First-principles data

Compound & Symmetry & System & Method & Calculated bandgap energy [eV] \\
\hline
Ru2IrNi2Al5 & P4mm & +2.25% biaxial strain in the (001) plane, other dimensions held & DFT (PBE) & 0.00 \\
Ag5CuSn2 & Pm & -1% uniaxial strain along [010] & DFT (PBEsol) & 0.00 \\